DFT results

- bare Cu(100), surface Cu atom (bonded to 8 Cu, and to O of the adsorbate; 0.1 Å above the adsorbate-free surface's top heavy atom; one of 4 alike) beside intact adsorbed O3, coverage 0.99 per nm²: RPBE ΔSCF on r2SCAN+rVV10 geometries (remark: at best metastable, as a reacted form is lower) core-level Cu 2p3/2 binding energy (from the Fermi level, calibrated to one measured line) 932.32 eV, core-level Cu 2p3/2 binding-energy shift (relative to the substrate's own line) -0.49 eV